Calculated properties

GaAu<sub>3</sub>Sc<sub>4</sub> (space group No. 166) | DFT (r2SCAN) (remark: metallic, and in good metals electrons carry most of the heat) | K/G: 2.74 | speed of longitudinal sound waves: 4.21 km s⁻¹ | shear sound velocity: 2.08 km s⁻¹ | average sound velocity: 2.34 km s⁻¹ | Debye temperature: 260 K | minimum lattice thermal conductivity κ<sub>min</sub>: 0.65 W m⁻¹ K⁻¹
ZnFeZr<sub>4</sub> (space group No. 124) | DFT (r2SCAN) | main component V<sub>zz</sub> of the EFG tensor at Zn: 4.20 ×10²¹ V/m² | asymmetry parameter of the electric field gradient at Zn: 0.00 | absolute value of the nuclear quadrupole coupling constant of zinc: 12.4 MHz | highest NQR transition frequency for Zn: 3.71 MHz
tavorite LiCoSO<sub>4</sub>F | r2SCAN+U | 3d orbital population per Co atom (occupied states): 7.2 | DOS-weighted average of E − E<sub>VBM</sub> over occupied Co 3d states: -2.28 eV | 3p orbital population per S atom (occupied states): 1.2 | DOS-weighted average of E − E<sub>VBM</sub> over occupied S 3p states: -7.12 eV | 2p orbital population per O atom (occupied states): 5.0 | DOS-weighted average of E − E<sub>VBM</sub> over occupied O 2p states: -3.85 eV
GaPt<sub>6</sub>Mo (space group No. 123) | r2SCAN + spin-orbit coupling | magnetocrystalline anisotropy K: -0.20 MJ/m³ | MCA energy: -0.15 meV per magnetic atom | magnetic polarization J (spin only): 0.11 T